Calculations on a 2D sheet of monoclinic ordered Hf₀.₅Zr₀.₂₅Ti₀.₂₅S₂ [Pm] (1 layer) with rev-vdW-DF2 yield an electron affinity of 5.8 eV.
With HSE, we obtain for a neutral Y-on-Mg antisite in MgYCu4 [F-43m] (24-atom cell) a density of states within about 0.4 eV of the Fermi level of 0.403 states/eV per atom.
With MS-B86bl, we obtain for orthorhombic Al₂Pd₈Hf [Immm] a density of states within about 0.4 eV of the Fermi level of 0.356 states/eV per atom.
With r²SCAN+D3(BJ), we obtain for an Au atom occupying a Mg lattice site in orthorhombic ordered Mg₀.₅Zn₁.₅SiO₄ [Imm2] (1 in 4) a substitution energy of 7.9 eV.